Calculated properties

Q: What does PET-MAD-S 1.6 (machine-learned potential) give for MoCu5 (#167) (+3% equibiaxial strain in (0001))?
A: The strain energy per atom is 21.36 meV per atom and the avg. in-plane stress (+ = tension) is 8.262 GPa.

Q: What does DFT-PBE give for Tm4Mn12Ge (#229)?
A: The a is 8.231 Å.

Task: estimate the SevenNet-0 (machine-learned potential) result for La6CdInC2 (P4/mmm).
Answer: volume per atom 29 Å3/atom

Q: What does PET-OMat-S (machine-learned potential) give for ordered Hf0.25Ti0.75O2 (#21) ((001) biaxial strain, ε∥ = -3%, ε⊥ = 0)?
A: The strain energy per atom is 28.00 meV per atom and the avg. in-plane stress (+ = tension) is -12.77 GPa.